DFT results

* La2ZnO2 in I4/mmm: r²SCAN 450 nm reflectance 16 %, 550 nm reflectance 23 %, 633 nm reflectance 21 %, 650 nm reflectance 23 %
* Sc2Zr3Si4 in P2_1/c: r²SCAN 450 nm reflectance 44 %, 550 nm reflectance 45 %, 633 nm reflectance 47 %, 650 nm reflectance 47 %
* TiFeCo6 in P4/mmm: r²SCAN 450 nm reflectance 59 %, 550 nm reflectance 64 %, 633 nm reflectance 63 %, 650 nm reflectance 63 %
* MgCu4Ge2 in R-3m: r²SCAN 450 nm reflectance 47 %, 550 nm reflectance 60 %, 633 nm reflectance 64 %, 650 nm reflectance 66 %
* La4CoRu3Si4 in P-4m2: r²SCAN 450 nm reflectance 41 %, 550 nm reflectance 47 %, 633 nm reflectance 46 %, 650 nm reflectance 45 %
* Zr3TaRu4 in Pmmm: r²SCAN 450 nm reflectance 51 %, 550 nm reflectance 51 %, 633 nm reflectance 51 %, 650 nm reflectance 51 %
* V2PtC in P6_3/mmc: r²SCAN 450 nm reflectance 56 %, 550 nm reflectance 67 %, 633 nm reflectance 68 %, 650 nm reflectance 67 %
* Ba2In15Bi2 in R-3m: r²SCAN 450 nm reflectance 78 %, 550 nm reflectance 76 %, 633 nm reflectance 77 %, 650 nm reflectance 77 %